DFT results

crystal & space group & system & theory & remark & energy of substitution [eV] \\
\hline
TiS & P6̄m2 & O incorporated on the S sublattice, 1 in 18 & r2SCAN+rVV10 & - & -0.64 \\
PbBiO₂F & P2₁/m & Li incorporated on the Pb sublattice, 1 in 6 & SevenNet-0 (machine-learned potential) & - & -0.68 \\
La₃Ru₂Sn₇ & P2/m & In incorporated on the Sn sublattice (site 3 of 4), 1 in 14 & rev-vdW-DF2 & doubtful: it includes the strain energy of another functional's geometry & 0.17 \\
A15 Nb₃Au & - & Ir incorporated on the Nb sublattice, 1 in 24 & DFT-PBEsol & - & -0.54 \\
ordered CdS₀.₅Se₀.₅ & P4̄m2 & Te incorporated on the Se sublattice, 1 in 8 & PET-OMat-S (machine-learned potential) & - & 0.47 \\
YRhZn₄ & F4̄3m & La incorporated on the Y sublattice, 1 in 4 & r2SCAN+D3(BJ)-ATM & - & 0.91 \\
Ba₂MgAg₇ & P4̄m2 & Au incorporated on the Mg sublattice, 1 in 4 & PET-OMat-S (machine-learned potential) & - & -0.14 \\
TiNbCo₄Al₂ & P4̄m2 & Ta incorporated on the Nb sublattice, 1 in 4 & PET-OMat-S (machine-learned potential) & - & -0.18 \\
Ag2TeSe4 & Pbam & As substituting for Se (2-fold site), 1 in 16 & DFT (r2SCAN) & doubtful: the cells may differ in a second way, such as a distortion that only some of them made, so their differences needn't come from the stated change & -0.28 \\
rocksalt PbTe & Fm3̄m & Ta incorporated on the Pb sublattice, 1 in 16 & hybrid DFT (HSE06) & doubtful: it includes the strain energy of another functional's geometry & 2.69 \\
MgV₂O₄ & I4₁/amd & Zn incorporated on the vanadium sublattice, 1 in 8 & DFT-PBEsol & - & 1.76 \\
TaNb3Fe8 & R3m & Co substituting for Fe (site 2 of 4), 1 in 32 & DFT (r2SCAN) & - & -0.15 \\
SrZn₂P₂ & P3̄m1 & Cu incorporated on the Zn sublattice, 1 in 12 & DFT (r2SCAN) & - & 0.90 \\
benitoite-type BaSi₄O₉ & - & In incorporated on the Si sublattice (6-fold site), 1 in 8 & MACE-MPA-0+D3(BJ) (machine-learned potential) & - & 4.74 \\
OsCd2C6N6 & P-31m & S substituting for N, 1 in 18 & SevenNet-l3i5+D3(BJ) (machine-learned potential) & - & 1.66 \\
La2RuNi3Si4 & P-4m2 & Cu substituting for Ru, 1 in 4 & DFT-PBEsol & - & 0.83 \\
alpha-SrSiO₃ & - & Au incorporated on the Si sublattice (site 2 of 2), 1 in 6 & DFT (r2SCAN) & - & 11.79 \\
Mg₂ScPd₂ & P3̄m1 & Cu incorporated on the Mg sublattice, 1 in 12 & hybrid DFT (HSE06) & - & 0.78 \\
K₂LiAlH₆ & Fm3̄m & Sr incorporated on the K sublattice, 1 in 8 & LAK & doubtful & 0.59 \\
Au₃Ag₇In₂ & P3m1 & Pb incorporated on the Ag sublattice (site 1 of 7), 1 in 28 & PET-MAD-S 1.6 (machine-learned potential) & - & 0.45 \\
Hf2NbC3 & P-3m1 & Ti substituting for Nb, 1 in 4 & r2SCAN+rVV10+SOC & - & -0.56 \\
InAl7P4As4 & Pm & Ge substituting for P (site 2 of 4), 1 in 16 & r2SCAN+D3(BJ)+SOC & doubtful: it includes the strain energy of another functional's geometry & 2.53 \\
PtAgCuAl₉ & P4mm & Zn incorporated on the Al sublattice (site 9 of 9), 1 in 36 & PET-MAD-S 1.6 (machine-learned potential) & - & 0.04 \\
CaSeO₃ & P2₁/c & Sb incorporated on the Se sublattice, 1 in 8 & r2SCAN+D4 & - & 0.39 \\